Calculated properties

Bi6O12V in #148 was studied in r2SCAN meta-GGA, where its nearest-neighbour V–O distance equals 1.90 Å and its nearest-neighbour Bi–O distance equals 2.17 Å.
Within r2SCAN+rVV10, the (001) N2Se2Sn surface in #12 (Se-terminated, with Sn beneath, from the bulk band edges) is found to have a valence band maximum below the vacuum level of 6.35 eV.